{"compound": "W15IrC16", "space_group": "Fmm2", "system": "compare: mixture", "method": "DFT-LDA", "volume in LDA [Å³ per atom]": 10.10, "formation energy in LDA [eV per atom]": -0.187}
{"compound": "rhombohedral Cd₃In₂Se₆", "space_group": "R3", "system": "neutral cadmium monovacancy, Cd-rich chemical potentials", "method": "r2SCAN+rVV10", "defect formation energy [eV]": 2.66}
{"compound": "tetragonal BaRh₂P₂ (001)", "space_group": "I4/mmm", "method": "r2SCAN meta-GGA", "surface energy [J/m2]": 0.69}
{"compound": "hexagonal Zr₇Pd₃", "space_group": "P6₃mc", "method": "r2SCAN meta-GGA", "shear modulus [GPa]": 26, "Young's modulus [GPa]": 71}
{"compound": "rhombohedral thorium nitride chloride", "space_group": "R-3m", "method": "optB86b-vdW", "net moment [μB/atom]": 0.00}
{"compound": "Au2O(SeO3)2", "space_group": "Pba2", "method": "DD-r2SCANH with spin-orbit coupling", "calculated band gap [eV]": 3.53}
{"compound": "orthorhombic ErNiGa₂ (130)", "space_group": "Cmcm", "method": "learned potential, on a structure that it relaxed and DFT didn't", "adsorption energy of H by a learned potential, on a structure that it relaxed and DFT didn't [eV]": -0.51, "adsorption energy of CO by a learned potential, on a structure that it relaxed and DFT didn't [eV]": -1.46, "adsorption energy of H less that of CO by a learned potential, on a structure that it relaxed and DFT didn't [eV]": 0.96}
{"compound": "monoclinic Na₂Mn(SO₄)₂ (110)", "space_group": "C2/c", "method": "r2SCAN+U", "surface energy [J/m2]": 0.48}
{"compound": "orthorhombic Cs₂ZnZrSe₄", "space_group": "Fddd", "method": "r2SCAN meta-GGA", "volume [Å³/atom]": 36.8}
{"compound": "ZnInAsSe", "space_group": "R3m", "system": "(11-20) surface", "method": "r2SCAN+rVV10", "semilocal electron affinity [eV]": 4.43, "semilocal ionisation energy [eV]": 5.12}
{"compound": "Hf2Zr2O", "space_group": "P4/mmm", "system": "(111) surface", "method": "r2SCAN meta-GGA", "surface energy [J/m2]": 1.88}
{"compound": "tetragonal BaCuSeF", "space_group": "P4/nmm", "method": "HSE06 hybrid DFT", "remark": "or more", "hole mass in HSE06, in the heaviest direction [mₑ]": 50}